{"formula": "MnCr2SnSe6", "sg": "R3", "xc": "MACE-MPA-0 (machine-learned potential)", "E_form [eV per atom]": -0.41}
{"formula": "MoZrTi2Te8", "sg": "P2/m, monoclinic", "xc": "HSE06", "remark": "doubtful: it includes the strain energy of another functional's geometry", "E_form [eV per atom]": -0.69}
{"formula": "OsLu2LiO6", "sg": "P2_1/c, monoclinic", "xc": "BEEF-vdW", "remark": "doubtful: it includes the strain energy of another functional's geometry", "E_form [eV per atom]": -2.46}
{"formula": "WTa5", "sg": "P-3m1, trigonal", "xc": "MACE-MPA-0 (machine-learned potential)", "E_form [eV per atom]": -0.03}
{"formula": "CrMn2Ni", "sg": "Fm-3m", "xc": "r²SCAN", "remark": "doubtful", "E_form [eV per atom]": 0.39}
{"formula": "C12H8Br2AuN4", "sg": "P-1, triclinic", "xc": "MS-B86bl", "remark": "doubtful: it includes the strain energy of another functional's geometry", "E_form [eV per atom]": 0.10}
{"formula": "AlPdGd", "sg": "Pnma, orthorhombic", "xc": "HSE06", "E_form [eV per atom]": -0.95}
{"formula": "BiCu2Ba2Sb", "sg": "P-4m2, tetragonal", "xc": "SevenNet-0 (machine-learned potential)", "E_form [eV per atom]": -0.47}
{"formula": "PbRb2I4", "sg": "C2/m, monoclinic", "xc": "GGA-PBEsol", "E_form [eV per atom]": -1.29}
{"formula": "GaHgZr2", "sg": "P4/mmm, tetragonal", "xc": "PET-OMat-S (machine-learned potential)", "E_form [eV per atom]": -0.37}
{"formula": "Cu4Ge2SeSTe4", "sg": "Cm, monoclinic", "xc": "HSE06", "E_form [eV per atom]": -0.21}
{"formula": "CuSmGe", "sg": "Cmcm, orthorhombic", "xc": "GGA-PBEsol", "E_form [eV per atom]": -0.57}